Calculated properties

Task: estimate the r²SCAN result for LiNbO3-type magnesium titanium trioxide (R3c, no. 161).
Answer: avg. on-site spring constant k of Mg 169 N/m, avg. on-site spring constant k of Ti 396 N/m and avg. on-site spring constant k of O 218 N/m

Q: What does r²SCAN+rVV10 give for beta-GeSe2 (P21/c)?
A: The avg. on-site spring constant k of Ge is 222 N/m and the avg. on-site spring constant k of Se is 127 N/m.

Q: What does r²SCAN+U give for hexagonal CoMn₃O₈ (P6₃mc, no. 186)?
A: The avg. on-site spring constant k of Co is 462 N/m, the avg. on-site spring constant k of Mn is 456 N/m and the avg. on-site spring constant k of O is 254 N/m.

Task: estimate the r²SCAN+rVV10 result for Pb6MoO6(BO3)2 (Cmcm).
Answer: avg. on-site spring constant k of Pb 132 N/m, avg. on-site spring constant k of Mo 919 N/m, avg. on-site spring constant k of B 585 N/m and avg. on-site spring constant k of O 237 N/m

Q: What does r²SCAN give for cubic SrRh₂ (Fd3̄m, no. 227)?
A: The avg. on-site spring constant k of Sr is 92 N/m and the avg. on-site spring constant k of Rh is 92 N/m.

Task: estimate the r²SCAN+rVV10 result for monoclinic CuSe₂Br (P2₁/c, no. 14).
Answer: avg. on-site spring constant k of Cu 77 N/m, avg. on-site spring constant k of Se 127 N/m and avg. on-site spring constant k of Br 68 N/m

Task: estimate the r²SCAN result for orthorhombic La₃SbO₇ (Cmcm, no. 63).
Answer: avg. on-site spring constant k of La 195 N/m, avg. on-site spring constant k of Sb 523 N/m and avg. on-site spring constant k of O 161 N/m

Task: estimate the r²SCAN+rVV10 result for tetragonal ordered Sr₀.₅Ca₀.₅Te (P4/mmm, no. 123).
Answer: avg. on-site spring constant k of Sr 78 N/m, avg. on-site spring constant k of Ca 48 N/m and avg. on-site spring constant k of Te 70 N/m

Task: estimate the r²SCAN result for Nd2O2Se (P-3m1).
Answer: avg. on-site spring constant k of Nd 196 N/m, avg. on-site spring constant k of O 141 N/m and avg. on-site spring constant k of Se 103 N/m

Q: What does r²SCAN+rVV10 give for monoclinic BaAgAuSiTe₄ (C2, no. 5)?
A: The avg. on-site spring constant k of Ag is 50 N/m, the avg. on-site spring constant k of Ba is 46 N/m, the avg. on-site spring constant k of Au is 80 N/m, the avg. on-site spring constant k of Si is 182 N/m and the avg. on-site spring constant k of Te is 103 N/m.

Q: What does r²SCAN+U give for tetragonal Ni₂PdF₆ (P4₂/mnm, no. 136)?
A: The avg. on-site spring constant k of Ni is 223 N/m, the avg. on-site spring constant k of Pd is 244 N/m and the avg. on-site spring constant k of F is 122 N/m.

Q: What does r²SCAN give for trippkeite (copper(II) metaarsenite)?
A: The avg. on-site spring constant k of Cu is 238 N/m, the avg. on-site spring constant k of As is 356 N/m and the avg. on-site spring constant k of O is 218 N/m.

Task: estimate the r²SCAN+U result for Fe3O4 (Cmcm).
Answer: avg. on-site spring constant k of Fe 196 N/m and avg. on-site spring constant k of O 174 N/m

Task: estimate the r²SCAN+rVV10 result for tetragonal MgMnSe₂ (P4̄m2, no. 115).
Answer: avg. on-site spring constant k of Mg 99 N/m, avg. on-site spring constant k of Mn 104 N/m and avg. on-site spring constant k of Se 117 N/m

Q: What does r²SCAN give for rhombohedral Zn₃GaRhO₆ (R3m, no. 160)?
A: The avg. on-site spring constant k of Zn is 179 N/m, the avg. on-site spring constant k of Ga is 347 N/m, the avg. on-site spring constant k of Rh is 439 N/m and the avg. on-site spring constant k of O is 234 N/m.

Task: estimate the r²SCAN+U result for tetragonal MnZrSnO₆ (P4₂nm, no. 102).
Answer: avg. on-site spring constant k of Mn 415 N/m, avg. on-site spring constant k of Zr 318 N/m, avg. on-site spring constant k of Sn 390 N/m and avg. on-site spring constant k of O 222 N/m